Simulation summary

GFN1-xTB (tight binding) predicts that the neutral point defect Va_Mo in titanium molybdenum selenide TiMoSe4 (space group P-6m2, No. 187) (24 atoms/cell) (remark: doubtful: it relaxed to a cell whose proportions differ from the given one's by over 8%) has a DOS within ~0.4 eV of E_F of 0.872 states/eV per atom.
rev-vdW-DF2 predicts that the niobium tungsten molybdenum selenide NbW2MoSe8 (space group Pmm2, No. 25) has a DOS within ~0.4 eV of E_F of 0.275 states/eV per atom.
PBE predicts that WGeSi (space group C2/m) has a DOS within ~0.4 eV of E_F of 0.198 states/eV per atom.
PBEsol predicts that the neutral point defect Va_Th in intermetallic ThRhAl (space group P31m, No. 157) (27 atoms/cell) has a DOS within ~0.4 eV of E_F of 0.718 states/eV per atom.
vdW-DF-cx gives the neutral point defect Va_Si in AlNbCSi (space group R3m, No. 160) (28 atoms/cell) a DOS within ~0.4 eV of E_F of 0.335 states/eV per atom.
LDA gives the point defect O_N in molybdenum nitride MoN (space group P63/mmc, No. 194) (x_O = 25%) a DOS within ~0.4 eV of E_F of 0.569 states/eV per atom.
PBE predicts that Mo substituting for Mn in MnSn2 (space group I4/mcm) (25% Mo) has a DOS within ~0.4 eV of E_F of 0.673 states/eV per atom, a DOS spin polarization near E_F of -9.77 %, a net spin magnetization integrated over the cell of 6.937 Bohr magnetons and a largest on-site spin moment of 2.744 Bohr magnetons.
PBE+D3 gives the neutral point defect Cu_Al in copper aluminum telluride CuAlTe2 (space group R-3m, No. 166) (28 atoms/cell) a DOS within ~0.4 eV of E_F of 0.450 states/eV per atom.
optB88-vdW predicts that the point defect Pt_Pd in ThCr2Si2-type BaPd2As2 (space group I4/mmm, No. 139) (substitution level 1/10) has a DOS within ~0.4 eV of E_F of 0.472 states/eV per atom.
r2SCAN gives the point defect Hf_Ti in A15 Ti3Au (x_Hf = 16.7%) a DOS within ~0.4 eV of E_F of 0.987 states/eV per atom.
PBE gives rock salt TiN a DOS within ~0.4 eV of E_F of 0.425 states/eV per atom.
LDA gives the iron cobalt boride FeCo2B (space group Pnma, No. 62) a DOS within ~0.4 eV of E_F of 1.027 states/eV per atom, a DOS spin polarization near E_F of -43.87 % and a largest on-site spin moment of 2.142 Bohr magnetons.
PBEsol predicts that the point defect Nb_Zr in zirconium tungsten aluminum carbide ZrWAlC (space group P-6m2, No. 187) (substitution level 1/8) has a DOS within ~0.4 eV of E_F of 0.481 states/eV per atom.
PBE predicts that Hf2ZrCN2 (space group P3m1) has a DOS within ~0.4 eV of E_F of 0.274 states/eV per atom.
PBE gives the point defect Bi_Si (site 2 of 4) in titanium platinum nickel silicide Ti2PtNiSi4 (space group Pm, No. 6) (x_Bi = 6.25%) a DOS within ~0.4 eV of E_F of 0.530 states/eV per atom.
PBE+D3(BJ) predicts that the neutral point defect Zr_i in barium zirconium telluride BaZrTe6 (space group Amm2, No. 38) (32 atoms/cell) has a DOS within ~0.4 eV of E_F of 0.375 states/eV per atom.